DFT results

formula; symmetry; case; theory; remark; minimum aluminum–oxygen separation r_min [Å]; spring constant for stretching between aluminum and the closest oxygen atom [eV/Å²]; distance between Al and its 2nd closest neighboring O atom [Å]; k_stretch(Al–O) for the 2nd closest O atom to Al [eV/Å²]; 3rd shortest Al–O interatomic distance [Å]; Al–O stretching force constant for the 3rd nearest O atom [eV/Å²]
ZnInGaO4; R3m; interstitial Al, ordered model, charge +3; GGA-PBEsol; its small supercell probably lowers the symmetry; 1.78; 13.3; 1.84; 8.2; 1.86; 7.5